Calculated properties

Compound  Symmetry  System  Functional  Remark  Tensile surface stress averaged over directions [N/m]
monoclinic Nd3Pt7Sb4  C2/m  (100) surface plane, NdPtSb termination above Sb  DFT-r2SCAN  -  1.8
rhombohedral SrCa2LaAu4  R-3m  (0001) surface plane, half a plane of Sr termination above Au  DFT-r2SCAN  -  0.9
monoclinic BiAlS3  P21/c  (10-2) surface plane, S termination above Bi  r²SCAN+rVV10  -  0.3
monoclinic Bi2RuO6  C2/m  (001) surface plane, Bi termination above O  DFT-r2SCAN  -  1.0
hexagonal CsK2  P63/mmc  (0001) surface plane, half a plane of K termination above Cs  DFT-r2SCAN  -  0.0
TaV2O6  P42/mnm  (110) surface, ending in 3 O over Ta2V4O6  DFT-r2SCAN  -  1.2
orthorhombic Ba2TiS4  Pnma  (001) surface plane, Ba termination above 2 S  r²SCAN+rVV10  -  0.1
GdTe  Fm-3m  (110) surface, ending in GdTe over GdTe  r²SCAN+rVV10  -  1.0
hexagonal ErSi2 (erbium disilicide)  P6/mmm  (10-11) surface plane, Si termination above Er  DFT-r2SCAN  -  2.9
orthorhombic Nd2Te3 (neodymium(III) telluride)  Pnma  (101) surface plane, Te termination above Te and Te  r²SCAN+rVV10  4f levels left out  0.7
orthorhombic ZrCoP  Pnma  (210) surface plane, P termination above Zr  DFT-r2SCAN  -  2.3
hexagonal ReBe2  P63/mmc  (10-10) surface plane, half a plane of Be termination above 2 Be and Re2Be  DFT-r2SCAN  -  2.2
Mn2CoAl2B2  Cmmm  (110) surface, ending in Al over B  DFT-r2SCAN  -  2.1
trigonal CaCo2F6  P-31m  (10-10) surface plane, half a plane of CaF2 termination above CoF2  r²SCAN+U  -  -0.2
monoclinic Mn2Fe  C2/c  (001) surface plane, Mn2Fe termination above Mn2Fe  DFT-r2SCAN  -  0.0
ZnF2  Pbcn  (010) surface, ending in 2 F over Zn  DFT-r2SCAN  -  0.7
monoclinic Ta7Mo  C2/m  (001) surface plane, half a plane of Mo termination above Ta  DFT-r2SCAN  -  2.0
tetragonal Ce2WC2  P42/mnm  (001) surface plane, 2 Ce termination above C  DFT-r2SCAN  -  1.5
orthorhombic Ca3InP3  Pnma  (100) surface plane, half a plane of P termination above Ca, Ca, P, Ca, InP, InP, Ca, P, Ca, Ca and 2 P  DFT-r2SCAN  -  0.9
YbB6  Pm-3m  (111) surface, ending in 3 B over Yb  DFT-r2SCAN  -  0.6
C16H12NiO12  P-1  (102) surface, ending in H over half a plane of H, O, O and CO2  r²SCAN+rVV10  -  0.5
monoclinic Ca2Fe2Si2C  C2/m  (20-1) surface plane, Si termination above Fe  DFT-r2SCAN  -  -0.2
EuRu2Si2  I4/mmm  (103) surface, ending in Ru over Si  DFT-r2SCAN  -  1.0
tetragonal YbFe2Ge2  I4/mmm  (103) surface plane, Fe termination above Ge  DFT-r2SCAN  -  0.7
cubic Ba2TiNbO6  Fm-3m  (110) surface plane, half a plane of O termination above Ba2TiNbO2  DFT-r2SCAN  -  -0.5
triclinic KTi2H2F11  P-1  (100) surface plane, 2 F termination above F  DFT-r2SCAN  -  0.0
orthorhombic Pt5Ga3  Cmmm  (221) surface plane, PtGa termination above Pt3Ga  DFT-r2SCAN  -  3.9
tetragonal SrIr2Ge2  I4/mmm  (101) surface plane, half a plane of Sr termination above Ir  DFT-r2SCAN  -  0.4
cubic PuB6 (plutonium hexaboride)  Pm-3m  (100) surface plane, half a plane of Pu termination above B  DFT-r2SCAN  -  0.7
rhombohedral MnZr(BO3)2  R-3  (01-12) surface plane, half a plane of O termination above half a plane of B2O2, half a plane of O and MnZr  r²SCAN+U  -  0.7
monoclinic Pt3Si  -  (110) surface plane, Pt termination above Pt2Si  DFT-r2SCAN  -  3.9
PrOs4B4  P42/n  (001) surface, ending in Os2B2 over Pr  DFT-r2SCAN  -  2.8